DFT results

Formula  Space group  System  Functional  Remark  Result
polar orthorhombic (Pca21) Hf0.5Zr0.5O2 with Ti on 6.25% of the cation sites  -  (001) film at -3% biaxial strain, one quasi-random Hf15Zr15Ti2O64 cell, single domain, axis 1 the long one and 3 along the polarization as counted from fluorite  r2SCAN+rVV10  not checked against measurements; functionals disagree widely  d33,eff of a clamped film along the film normal -0.99 pm/V
diamond-cubic Ge  Fd-3m  Cd on Ge's site  r²SCAN  -  cadmium Bader net charge at a total defect charge of -1 0.14 e; cadmium Bader net charge at a total defect charge of -2 0.12 e
gas-phase oxidative addition NbCp(CO)3 + Si2H6 → Nb(SiH3)2Cp(CO)3  -  -  transition-state theory with Eckart tunneling on PBE0-D3(BJ)//ωB97X-D3(BJ)  the same calculation in ωB97M-V missed its lab check on rates; overstated, as the saddle lies below the reactants; may be far slower at low pressure  decadic logarithm of the reaction rate constant in cm³ per molecule per second at 100 °C in the high-pressure limit -11.3; decadic logarithm of the reaction rate constant in cm³ per molecule per second at 200 °C in the high-pressure limit -12.1; decadic logarithm of the reaction rate constant in cm³ per molecule per second at 300 °C in the high-pressure limit -12.6; decadic logarithm of the reaction rate constant in cm³ per molecule per second at 400 °C in the high-pressure limit -13.0
gas-phase dissociative ionization e⁻ + GeHMeCl → GeMeCl⁺ + H + 2 e⁻  -  -  B2GP-PLYP-D3(BJ)//ωB97X-D3(BJ)  not checked against measurements  thermochemical threshold at 0 K 10.53 eV
α-quartz O2Si  -  oxygen self-interstitial, q = +1, S = 1/2, approximately C1 symmetry  HSE  -  spin population summed over all O atoms 1.00 electrons; spin population summed over all Si atoms -0.01 electrons
CH3F_ad on N-term. ε-TaN(10-11)  -  -  detailed balance with unit sticking on r2SCAN+rVV10//rev-vdW-DF2  the same calculation in rev-vdW-DF2 missed its lab check on binding energies  log10 of the thermal desorption rate constant k_des in s⁻¹ at 200 °C 5.5; log10 of the thermal desorption rate constant k_des in s⁻¹ at 300 °C 7.1; log10 of the thermal desorption rate constant k_des in s⁻¹ at 400 °C 8.3
reaction SiH4* → SiH3* + H* on Ni/Si-terminated NiSi(111) precovered with 1.9 acac per nm²  -  1.54 nm² cell, acac: acetylacetonate  harmonic transition-state theory on RPBE//rev-vdW-DF2  the reactant is unbound in this method, so this means little  log10 of the forward rate constant in s⁻¹ at 200 °C 8.1; log10 of the forward rate constant in s⁻¹ at 300 °C 8.6; log10 of the forward rate constant in s⁻¹ at 400 °C 9.0
Cl2 on Si(100)-(2×1) with each dimer atom capped by a single H  -  molecular adsorption, coverage 0.85 nm⁻²  r2SCAN+rVV10  not checked against measurements; at best metastable, as a reacted form is lower in r2SCAN+rVV10  E_ads (negative for stable adsorption) -0.26 eV